Simulation summary

With HSE12s, we obtain for the (010) PtPd5GeSi2 surface (Amm2) (5.6 Å thick layer) an electronic DOS in a window of about ±0.2 eV centered on the Fermi energy of 0.173 states/eV per atom.
Calculations on the (010) Pt2B surface (Fddd) (4.3 Å thick layer) with r2SCAN (remark: doubtful) yield an electronic DOS in a window of about ±0.2 eV centered on the Fermi energy of 0.625 states/eV per atom.